Simulation summary

rev-vdW-DF2 gives the CF3C(O)CC(CF3)O adsorbate on Rh(100) a shortest interfacial O–Rh bond, adsorbate O to surface Rh of 2.09 Å, a shortest interfacial C–Rh bond, adsorbate C to surface Rh of 2.01 Å, an O–C bond length in the adsorbate of 1.35 Å, a longest intra-adsorbate C-C bond length of 1.53 Å and a C–F bond length in the adsorbate of 1.35 Å.